According to DFT (r2SCAN), a Ge substitutional on Al (Ge_{Al}) (next to 8 Al and 4 Cu) in CuAl7 [Cm] (sublattice concentration 1/42) has a cell length a of 5.565 Å, a cell length b of 18.24 Å, a lattice parameter c of 2.803 Å, a mean dopant–neighbour distance over the 12 closest atoms of 2.803 Å and a per-atom volume change ΔV/V_0 of 0.164 %.